We ran r2SCAN meta-GGA on Fe₃MnMo₂ [P6₃/mmc, hexagonal] and found that its L* (CIELAB colour) is 83, its redness (a*) is 0.00, its CIELAB b* is 1 and its chroma C* is 1.

We ran r2SCAN meta-GGA on Er₂DySmN₄ [P2/m, monoclinic] and found that its hole effective mass along [010] is 0.46 m₀, its hole effective mass along a direction 3° from [101] is 0.48 m₀ and its hole effective mass along a direction 3° from [101̄] is 0.52 m₀.

We ran HSE06 hybrid DFT on MgYbBaAs₂ [Cmc2₁, orthorhombic] and found that its calculated energy band gap is 0.62 eV.

We ran r2SCAN+U+rVV10 on MnMgCs₂Cl₆ [Fm3̄m, cubic] and found that its closest Mg–Cl contact distance is 2.52 Å, its closest Mn–Cl contact distance is 2.55 Å and its closest Cs–Cl contact distance is 3.58 Å.